First-principles data

According to SevenNet-l3i5 (machine-learned potential), GdPd2Ga3 [#191] (remark: without LO-TO splitting) has a highest zone-center phonon frequency of 268 cm⁻¹. According to DFT (PBEsol), RePt3 [#194] (remark: without LO-TO splitting) has a highest zone-center phonon frequency of 187 cm⁻¹. According to AM05, LaGa2 [#191] (remark: without LO-TO splitting) has a highest zone-center phonon frequency of 247 cm⁻¹. According to DFT (PBEsol), NbCo2Al [#123] (remark: without LO-TO splitting) has a highest zone-center phonon frequency of 351 cm⁻¹.